DFT results

pristine Ru(0001), band of the Mo-Cl stretch of Cl bonded to Mo (one mode per cell) at the reacting site after the step MoO2Cl2 → MoOCl2* + O*, 1.0 nm² supercell
functional: DFT (PBEsol)
remark: such values missed their lab check in r2SCAN+rVV10; the product may have lower forms
harmonic frequency: 402 cm⁻¹

HfZrO4 (P21), Ti on Hf's site, an ordered alloy
functional: r2SCAN with HSE06 band edges
remark: less sure for a partly filled d or f shell; the host's gap may be too narrow; this method missed its lab check
(0/-1) level relative to the valence band maximum: 3.99 eV
(0/-1) level's depth below the conduction band minimum: 1.72 eV
(-1/-2) level relative to the valence band maximum: 4.89 eV
(-1/-2) level's depth below the conduction band minimum: 0.82 eV

H-covered Si(001)-2×1, strained by +3.0% in its plane, neutral In atom on Si's site, 2.51 nm² cell
functional: r2SCAN+rVV10
average indium–host bond length in the first atomic layer of the surface: 2.66 Å
mean In–host bond distance with In in the 2nd atomic layer: 2.61 Å
mean length of the In atom's bonds to the host (in the third atomic layer (between the dimer rows)): 2.58 Å
mean length of the In atom's bonds to the host (in the third atomic layer (under a dimer row)): 2.57 Å
mean length of the In atom's bonds to the host (in the fourth atomic layer (between the dimer rows)): 2.57 Å
mean length of the In atom's bonds to the host (in the fourth atomic layer (under a dimer row)): 2.54 Å

a regular Al-O bond near the interface of amorphous Al2O3 on amorphous In3GaZn2O8, 0.0 Å into the amorphous Al2O3 from interface 1, total charge 0, reaction: among the atoms of Al-O + HF, a step that breaks Zn-O, Zn-O, O-H, O-Al and Al-O and forms Ga-O, Zn-O, Zn-O, Zn-O, O-H and Al-O
functional: DFT (r2SCAN)
remark: one path at one site in one model; may include a change elsewhere in the stack; not checked against measurements
E_FS − E_IS: -0.20 eV

α-NbPd3, (100)-oriented single crystal, current in the (100) plane at 90° to [010], completely diffuse boundary scattering at the surfaces
functional: r2SCAN + a Boltzmann size-effect model
remark: not checked against measurements; its bulk resistivity comes from a calculation that missed its lab check
thin-film resistivity at 295 K and 5 nm thickness: 43.3 μΩ cm
thin-film resistivity at 295 K and 10 nm thickness: 31.9 μΩ cm
thin-film resistivity at 295 K and 20 nm thickness: 25.6 μΩ cm

Si(100)-(2×1):H with H–Si–Si–H dimers, C atom (in C6H18N3Zr; bonded to 3 H and N; one of 6 alike) of the adsorbed product of the step Si-H* + Zr(NMe2)4 → Si-Zr(NMe2)3* + HNMe2, θ = 0.85 nm⁻²
functional: HSE06 ΔSCF on r2SCAN+rVV10 geometries
remark: its lab check passed, but had no case like this; the product may have lower forms
BE(C 1s) relative to E_vac of the surface prior to adsorption (single-line experimental calibration): 290.97 eV

product complex for the gas-phase protonolysis reaction Co(CH2CHCH2)(CO)3 + HCOOH → Co(HCOO)(CO)3 + CH3CHCH2, 2S+1 = 1
functional: ωB97X-D3(BJ)
H-C bond distance (bond that forms during the reaction): 1.10 Å
H–C Mayer BO (bond made in the reaction): 0.96

zinc-blende SiGe (F-43m), Cu on Si's site, an ordered alloy, charge 0, spin 1/2, about Cs symmetry, nucleus: Ge with 1 Cu at 2.39 Å and 3 Si at 2.39 to 2.40 Å, with the most spin
functional: r2SCAN on HSE06 geometries
remark: not the lowest state that a search found; not HSE06's ground state; probably depends on the cell's size; a mean over unlike nuclei or directions; sensitive to the k-mesh; rough, as it's sensitive to the k-mesh; the isotropic part lacks core polarization
a_iso(⁷³Ge): -50.8 MHz
⁷³Ge anisotropic hf coupling A_aniso (A∥ = A_iso + 2A_aniso): -10.6 MHz

amorphous InGaZnO4 of low density (4.75 g/cm³), Zn atom (bonded to 4 O at 1.90 to 1.99 Å), defect-free, quenched sample 5
functional: DFT (r2SCAN)
remark: such values missed their lab check; a learned potential made the glass; the sign means little, as η is near 1
nuclear quadrupole coupling constant C_Q of ⁶⁷Zn: 18.2 MHz
EFG asymmetry parameter η: 0.92

reaction Ti(N(CH3)2)2Cl* → Ti(N(CH3)2)Cl* + N(CH3)2* on Si-terminated C49-TiSi2(021) (axes a < c < b)
functional: r2SCAN+rVV10//rev-vdW-DF2
remark: this method puts whole depositions too far uphill
ΔE_rxn (species adsorbed separately): -0.56 eV

amorphous TiO2 surface bearing 4.1 OH groups per nm², reaction O-H* + Ru(EtCp)2 → O-Ru(EtCp)* + EtCpH (Ru(EtCp)2 = bis(ethylcyclopentadienyl)ruthenium) at a full inhibitor layer of 3-hexyne (bound by hexyne + H* → C6H11*; 2.7 per nm²), less one molecule per cell,, 1.46 nm² surface unit cell
functional: HSE06-D3(BJ)//r2SCAN+rVV10
remark: not checked against measurements; one patch of a glass that a learned potential made
ΔE_r for forming the adsorbed products from the non-interacting reactants: 0.10 eV

a regular O atom near the interface of amorphous Al2O3 on amorphous InGaZn4O7, 3.0 Å into the amorphous Al2O3 from interface 2, total charge +1, reaction: O-H → H on another O, sought towards the channel's middle
functional: hybrid DFT (HSE06)
remark: one path at one site in one model; not checked against measurements
activation energy of the forward reaction: 0.16 eV
E_TS − E_FS: 0.95 eV
E_FS − E_IS: -0.79 eV

elementary step CCN* + * → C2* + N* on Rh(211)
functional: rev-vdW-DF2
remark: not checked against measurements
ΔE_rxn (species adsorbed separately): -0.60 eV

OH-terminated a-MoO3 (4.1 OH/nm²) as a model for molybdenum native oxide, aniline adsorbed, 1.46 nm² surface unit cell
functional: optB88-vdW//r2SCAN+rVV10
remark: not checked against measurements; an electron probably moves on adsorption; one patch of a glass that a learned potential made; the adsorbed molecule is an ion
adsorption energy of the intact molecule, negative when bound: -1.13 eV

methylated amorphous SiO2 with 2.8 Si-CH3/nm² and 1.4 OH/nm² (model of SiOCH), reaction PhCOOH → C7H5O2* + H* (by O-H scission, opening one of the surface's Si-O bonds; PhCOOH = benzoic acid), 1.45 nm² surface unit cell
functional: ωB97M-V//r2SCAN+rVV10
remark: not checked against measurements; one patch of a glass that a learned potential made; the slab may have a lower form
ΔE_r for forming the adsorbed products from the non-interacting reactants: -0.01 eV

Al(CH3)Cl2* on Ni(111)
functional: rev-vdW-DF2
remark: this method missed its lab check; a bond is so stretched that an adsorbate may be little more than its pieces; some starts fell apart, so it may be short-lived
E_ads (negative if bound): -1.80 eV
formation energy relative to Al(s), CH4(g), HCl(g) and H2(g): -3.33 eV